With HSE06-D3(BJ)//r2SCAN+rVV10, we obtain for the reaction O-H* + MoOF4 → O-MoOF3* + HF at a full inhibitor layer of acetylacetone (enol) (bound by Hacac + OH* → C5H7O2* + H2O; 3.6 per nm²), less one molecule per cell, on amorphous Al<sub>2</sub>O<sub>3</sub> with 7.2 OH/nm² (A = 1.11 nm² per cell) (remark: not checked against measurements; one patch of a glass that a learned potential made; the slab has a lower form; the top may be a constrained point on the way into the layer) a transition-state energy (relative to the separated reactants) of -0.46 eV and a shift of the transition-state energy by the inhibitor (inhibited less uninhibited surface, each at its best site) of 0.86 eV.
Calculations on the reaction [C4H12NSi]* + Ru(tmm)(CO)3 → [C4H12NSi]Ru(tmm)(CO)2* + CO (Ru(tmm)(CO)3 = tricarbonyl(trimethylenemethane)ruthenium) at a full inhibitor layer of bis(dimethylamino)dimethylsilane (bound by SiMe2(NMe2)2 + H* → SiC4H12N* + C2H7N; 2.0 per nm²), less one molecule per cell, on β-Si<sub>3</sub>N<sub>4</sub>(0001) with 6.0 OH/nm² and 6.0 NH/nm² (A = 1.50 nm² per cell) with ωB97M-V//r2SCAN+rVV10 (remark: not checked against measurements; an unconfirmed saddle; the slab has a lower form) yield a transition-state energy (relative to the separated reactants) of 1.59 eV and an activation barrier (from the adsorbed state) of 2.36 eV.
With rev-vdW-DF2//r2SCAN+rVV10, we obtain for the reaction HfCp(NMe2)3 → Hf(C5H5)(NMe2)2* + NMe2* (HfCp(NMe2)3 = (cyclopentadienyl)tris(dimethylamido)hafnium) at a full inhibitor layer of (dimethylamino)trimethylsilane (bound by SiMe3(NMe2) → SiC5H14N* + ½ H2; 1.9 per nm²) on bare ruthenium(0001) (A = 1.57 nm² per cell) (remark: not checked against measurements; from a constrained structure, not a true saddle; the inhibitors move aside, over an unknown barrier) a transition-state energy (relative to the separated reactants) of 1.72 eV, an activation barrier (from the adsorbed state) of 1.80 eV and a shift of the transition-state energy by the inhibitor (inhibited less uninhibited surface, each at its best site) of 3.49 eV.
Calculations on the reaction O-H* + MoCl5 → O-MoCl4* + HCl at a full inhibitor layer of 1,2,4-triazole (bound by triazole + OH* → C2H2N3* + H2O; 3.4 per nm²) on amorphous SiO<sub>2</sub> with 4.1 OH/nm² (A = 1.45 nm² per cell) with r2SCAN+rVV10 (remark: not checked against measurements; one patch of a glass that a learned potential made; the slab has a lower form) yield a transition-state energy (relative to the separated reactants) of 2.10 eV, an activation barrier (from the adsorbed state) of 3.61 eV, a shift of the transition-state energy by the inhibitor (inhibited less uninhibited surface, each at its best site) of 2.51 eV, a reaction energy (from the separated reactants to the adsorbed products) of 0.40 eV and a reaction energy (from the separated reactants to the separated products) of 0.86 eV.
Calculations on the reaction [C2H5O]* + Ru(dmbd)(CO)3 → [C2H5O]Ru(dmbd)(CO)2* + CO (Ru(dmbd)(CO)3 = tricarbonyl(2,3-dimethylbutadiene)ruthenium) at a full inhibitor layer of ethanol (bound by EtOH → C2H5O* + ½ H2; 6.7 per nm²), less one molecule per cell, on bare TiN(100) (1.78 nm² cell) with optB88-vdW//r2SCAN+rVV10 (remark: not checked against measurements; a higher saddle may lie on the way; an unconfirmed saddle) yield a transition-state energy (relative to the separated reactants) of 1.89 eV.
Calculations on the reaction O-[C6H11]* + Ru(EtCp)2 → O-Ru(EtCp)* + [C6H11]EtCp (Ru(EtCp)2 = bis(ethylcyclopentadienyl)ruthenium) at a full inhibitor layer of 3-hexyne (bound by hexyne + H* → C6H11*; 3.0 per nm²), less one molecule per cell, on hydroxylated monoclinic ZrO2(-111), with 4.5 bridging OH per nm² (1.33 nm² cell) with optB88-vdW//r2SCAN+rVV10 (remark: not checked against measurements; from a constrained structure, not a true saddle; the reference layer relaxed to a lower form) yield a transition-state energy (relative to the separated reactants) of 2.18 eV and an activation barrier (from the adsorbed state) of 3.15 eV.
With HSE06-D3(BJ)//r2SCAN+rVV10, we obtain for the reaction O-H* + Hf(NEtMe)4 → O-Hf(NEtMe)3* + HNEtMe (Hf(NEtMe)4 = tetrakis(ethylmethylamido)hafnium) at a full inhibitor layer of butylphosphonic acid (bound by BuPO3H2 + OH* → PC4H10O3* + H2O; 3.3 per nm²) on amorphous HfO<sub>2</sub> with 6.7 OH/nm² (A = 1.19 nm² per cell) (remark: not checked against measurements; a structure isn't fully relaxed; from a constrained structure, not a true saddle; one patch of a glass that a learned potential made; other bonds change too) a transition-state energy (relative to the separated reactants) of 3.81 eV, an activation barrier (from the adsorbed state) of 4.63 eV and a shift of the transition-state energy by the inhibitor (inhibited less uninhibited surface, each at its best site) of 6.00 eV.
With rev-vdW-DF2//r2SCAN+rVV10, we obtain for the reaction Mo(MeCp)(CO)2(NO) → Mo(MeCp)(CO)(NO)* + CO* (Mo(MeCp)(CO)2(NO) = dicarbonyl(methylcyclopentadienyl)(nitrosyl)molybdenum) at a full inhibitor layer of acetic acid (bound by AcOH → C2H3O2* + ½ H2; 7.4 per nm²) on bare tungsten(110) (A = 1.48 nm² per cell) (remark: not checked against measurements; the inhibitors move aside, over an unknown barrier) a transition-state energy (relative to the separated reactants) of 1.70 eV, an activation barrier (from the adsorbed state) of 2.13 eV and a shift of the transition-state energy by the inhibitor (inhibited less uninhibited surface, each at its best site) of 7.49 eV.
Calculations on the reaction Ru(tmm)(CO)3 → Ru(tmm)(CO)2* + CO* (Ru(tmm)(CO)3 = tricarbonyl(trimethylenemethane)ruthenium) at a full inhibitor layer of diethyl sulfide (bound by Et2S → C4H9S* + ½ H2; 2.7 per nm²), less one molecule per cell, on bare copper(111) (A = 1.48 nm² per cell) with r2SCAN+rVV10 (remark: not checked against measurements; the inhibitors move aside, over an unknown barrier) yield a transition-state energy (relative to the separated reactants) of -0.56 eV, an activation barrier (from the adsorbed state) of 0.32 eV, a shift of the transition-state energy by the inhibitor (inhibited less uninhibited surface, each at its best site) of 0.20 eV and a reaction energy (from the separated reactants to the adsorbed products) of -1.10 eV.
Calculations on the reaction Si-O + HF → Si-F + H-O of one molecule with one Si-O bond in methyl-terminated OSG (SiCOH) with Me/Si ≈ 0.67 (Si<sub>27</sub>C<sub>18</sub>O<sub>45</sub>H<sub>54</sub> cell) (one site picked for a low-lying TS, d(Si–O) = 1.64 Å, ∠Si–O–Si = 127°, attacked Si bound to 3 O + 1 C, leaving O to 2 Si) with r2SCAN+rVV10 (remark: barely checked against measurements; the glass is a bond-switching model; probably about 0.2 eV too low, to judge by coupled cluster on molecules) yield a transition-state energy (relative to the free gas and the empty glass) of 0.59 eV and an activation barrier (from the molecule's lowest state beside the bond) of 1.03 eV.
Calculations on the reaction Si-N + HCl → Si-Cl + H-N of one molecule with one Si-N bond in amorphous SiOCN with 11% H (modelled as Si40O40N18C10H14) (at one 1.81 Å bond picked as typical, with the attacked Si bonded to 2 O and 2 N, and the leaving N to 3 Si at angles of 106° and 127° to the bond) with r2SCAN on r2SCAN+rVV10 geometries (remark: barely checked against measurements; the glass is a bond-switching model; probably about 0.2 eV too low, to judge by coupled cluster on molecules) yield a transition-state energy (relative to the free gas and the empty glass) of 1.73 eV and an activation barrier (from the molecule's lowest state beside the bond) of 1.50 eV.
With PBE0-D3(BJ) on r2SCAN+rVV10 geometries, we obtain for the reaction Si-N + H2 → Si-H + H-N of one molecule with one Si-N bond in hydrogenated silicon nitride glass (SiN:H, H atomic fraction 20%) represented by Si<sub>44</sub>N<sub>62</sub>H<sub>26</sub> (for one representative 1.71 Å Si–N bond, attacked Si coordinated by 4 N, leaving N by 3 Si, at 111° and 131° to the breaking bond) (remark: barely checked against measurements; the glass is a bond-switching model; other bonds change too; probably about 0.2 eV too low, to judge by coupled cluster on molecules; the highest of 2 saddles; the attacked bond doesn't fully break) a transition-state energy (relative to the free gas and the empty glass) of 2.27 eV and an activation barrier (from the molecule's lowest state beside the bond) of 1.97 eV.
Calculations on the reaction Si-N + H2 → Si-H + H-N of one molecule with one Si-N bond in silicon-rich hydrogenated amorphous silicon nitride (SiN:H) with 13% H (modelled as Si52N56H16) (mean over 3 typical bonds) with rev-vdW-DF2 on r2SCAN+rVV10 geometries (remark: barely checked against measurements; the glass is a bond-switching model; probably about 0.2 eV too low, to judge by coupled cluster on molecules; at some sites the attacked bond doesn't fully break; at some sites a higher saddle may lie on the way) yield a transition-state energy (relative to the free gas and the empty glass) of 2.42 eV and an activation barrier (from the molecule's lowest state beside the bond) of 2.29 eV.